Computed values

Ba2CuSb2 (space group C2/m) by r²SCAN+rVV10 -> principal EFG component Vzz at the Cu site 6.57 ×10²¹ V/m², asymmetry parameter of the electric field gradient at Cu 0.32, magnitude of e²qQ/h at the Cu site 34.9 MHz, highest ν_NQR(Cu) 17.8 MHz
tetragonal InLa5Te8 (space group I-4) by r²SCAN+rVV10 -> principal EFG component Vzz at the In site 4.10 ×10²¹ V/m², asymmetry parameter of the electric field gradient at In 0.00, magnitude of e²qQ/h at the In site 76.5 MHz, highest ν_NQR(In) 12.8 MHz